DFT results

crystal; space group; functional; result; observed
FeGaGe2; R-3m; DFT (r2SCAN); "density 5.99 g/cm3; energy above the convex hull of competing phases 83 meV atom⁻¹; cohesive energy (E_coh) 3.79 eV atom⁻¹; density of states at the Fermi level 0.22 per eV per atom"; -
HfRuB2; Pnma; DFT (r2SCAN); "density 11.13 g/cm3; energy above the convex hull of competing phases 45 meV atom⁻¹; cohesive energy (E_coh) 7.04 eV atom⁻¹; density of states at the Fermi level 0.18 per eV per atom"; -
NiAlAsSe; P3m1; r2SCAN+rVV10; "density 5.42 g/cm3; energy above the convex hull of competing phases 64 meV atom⁻¹; cohesive energy (E_coh) 4.19 eV atom⁻¹; density of states at the Fermi level 0.26 per eV per atom"; -
CuRuO5; P21/c; r2SCAN+rVV10; "density 5.72 g/cm3; energy above the convex hull of competing phases 157 meV atom⁻¹; cohesive energy (E_coh) 4.23 eV atom⁻¹"; -
CrRu3; P63/mmc; DFT (r2SCAN); "density 11.00 g/cm3; energy above the convex hull of competing phases 41 meV atom⁻¹; cohesive energy (E_coh) 5.55 eV atom⁻¹; density of states at the Fermi level 0.76 per eV per atom"; -
Sr2Zn4Mn2As2Te5; I-4m2; r2SCAN+rVV10; "density 5.56 g/cm3; energy above the convex hull of competing phases 71 meV atom⁻¹; cohesive energy (E_coh) 3.22 eV atom⁻¹"; -
pyrochlore Bi2Zr2O7; -; DFT (r2SCAN); "density 7.67 g/cm3; energy above the convex hull of competing phases 75 meV atom⁻¹; cohesive energy (E_coh) 5.81 eV atom⁻¹"; -
Sr2Os2O7; Fd-3m; DFT (r2SCAN); "density 7.73 g/cm3; energy above the convex hull of competing phases 57 meV atom⁻¹; cohesive energy (E_coh) 5.54 eV atom⁻¹"; -
CuO; P42/mmc; r2SCAN+U; "density 6.11 g/cm3; energy above the convex hull of competing phases 9 meV atom⁻¹"; CuO (monoclinic, C2/c): density = 6.4 g/cm³ (298 K)
Ti2VAl; Fm-3m; DFT (r2SCAN); "density 4.51 g/cm3; energy above the convex hull of competing phases 25 meV atom⁻¹; cohesive energy (E_coh) 4.67 eV atom⁻¹; density of states at the Fermi level 0.54 per eV per atom"; -
Ra2MoO4; Pnma; DFT (r2SCAN); "density 7.48 g/cm3; energy above the convex hull of competing phases 120 meV atom⁻¹; cohesive energy (E_coh) 5.29 eV atom⁻¹"; -
La2TiAu4O2; Pnma; r2SCAN+rVV10; "density 10.89 g/cm3; energy above the convex hull of competing phases 53 meV atom⁻¹; cohesive energy (E_coh) 5.56 eV atom⁻¹; density of states at the Fermi level 0.49 per eV per atom"; -